PBEsol on r2SCAN+rVV10 geometries run on a shorted capacitor of tetragonal (P42/nmc) ZrO2 (100) between Si-ended CoSi2(001) electrodes, 8 cation planes thick, clamped to the polar phase's lattice, pseudocubic indices, fourfold axis in the plane along the polar phase's long axis, fluorite-type CoSi2 strained to fit the film, abrupt single-domain model (remark: not checked against measurements; the film's middle turned polar) finished: excess energy over the otherwise identical capacitor with a polar film = 3 meV per formula unit
RPBE on r2SCAN+rVV10 geometries run on a shorted capacitor of monoclinic (P21/c) ZrO2 (001) between Mo(110) electrodes, 8 cation planes thick, clamped to the polar phase's lattice, twofold axis a along the polar phase's long axis, bcc Mo strained to fit the film, abrupt single-domain model (remark: not checked against measurements) finished: excess energy over the otherwise identical capacitor with a polar film = -67 meV per formula unit, part of the energy relative to the polar capacitor that comes from the two interfaces and the field = 0.03 J/m²